DFT results

gaseous TaO(OMe)3⁺, doublet, cation of: trimethoxooxotantalum by ωB97X-D3(BJ) => lowest Hirshfeld spin density on a single methoxy group 0.01, maximum Hirshfeld spin on an individual OCH₃ fragment 0.06
gaseous Si(NH2)(OMe)3⁺, doublet, cation of: aminotrimethoxysilane by ωB97X-D3(BJ) => lowest Hirshfeld spin density on a single methoxy group 0.01, maximum Hirshfeld spin on an individual OCH₃ fragment 0.09
gaseous TiCl(OMe)3⁻, doublet, anion of: chlorotrimethoxotitanium by ωB97X-D3(BJ) => lowest Hirshfeld spin density on a single methoxy group 0.01, maximum Hirshfeld spin on an individual OCH₃ fragment 0.04
gaseous ZrCl2(OMe)2⁺, doublet, cation of: dichlorodimethoxozirconium by ωB97X-D3(BJ) => lowest Hirshfeld spin density on a single methoxy group 0.02, maximum Hirshfeld spin on an individual OCH₃ fragment 0.96
gaseous Zr(NCO)(OMe)3⁻, doublet, anion of: (isocyanato)trimethoxozirconium by ωB97X-D3(BJ) => lowest Hirshfeld spin density on a single methoxy group 0.03, maximum Hirshfeld spin on an individual OCH₃ fragment 0.04
gaseous WO(OMe)2⁻, doublet, anion of: dimethoxooxotungsten by ωB97X-D3(BJ) => lowest Hirshfeld spin density on a single methoxy group 0.06, maximum Hirshfeld spin on an individual OCH₃ fragment 0.07